Simulation summary

tetragonal NaYW$_{2}$O$_{8}$ in I-4 by r2SCAN -> cohesive energy E$_{c}$ including the spin-orbit interaction 6.33 eV per atom
MnMoTeO6 in P21212 by r²SCAN+U+rVV10 -> b-axis hole effective mass 3.4 mₑ, hole effective mass along the a axis 8.1 mₑ, hole effective mass along the c axis 23 mₑ
tetragonal YPd$_{4}$Al$_{8}$ in I4/mmm by r2SCAN -> 4d-projected electron count per Y site in the occupied bands 2.3, centre of gravity of the occupied Y 4d states with respect to the Fermi energy -2.53 eV, 4d-projected electron count per Pd site in the occupied bands 9.3, centre of gravity of the occupied Pd 4d states with respect to the Fermi energy -4.31 eV, 3p-projected electron count per Al site in the occupied bands 2.2, centre of gravity of the occupied Al 3p states with respect to the Fermi energy -3.97 eV
orthorhombic NiRuGaAl in Pmmm by r2SCAN -> D(E$_{F}$) 0.24 per eV per atom